DFT results

| Crystal | Symmetry | Case | Method | Shear elastic modulus [GPa] | Young's modulus [GPa] |
|---|---|---|---|---|---|
| tetragonal tantalum germanide (Ta$_{5}$Ge$_{3}$) | I4/mcm | - | r²SCAN | 108 | 277 |
| triclinic potassium telluride (K$_{2}$Te$_{7}$) | P$\bar{1}$ | spin-restricted | r2SCAN+rVV10 | 8.1 | 20.9 |
| rhombohedral lanthanum osmium nitride (LaOsN$_{3}$) | R$\bar{3}$c | - | r²SCAN | 67 | 185 |
| tetragonal TmCo₂Ir₂B₄ | P4₂, tetragonal | - | PBE | 97.7 | 257 |
| Sc2Bi | I4/mmm | - | r²SCAN | 26 | 70 |
| perovskite TiYO$_{3}$ | Pnma | - | PBE | 78 | 205 |
| MgNi2Sn | Fm-3m | - | r²SCAN | 55 | 144 |
| triclinic mercury chromium oxide (Hg$_{3}$CrO$_{6}$) | P$\bar{1}$ | spin-restricted | r2SCAN+rVV10 | 17.5 | 47.4 |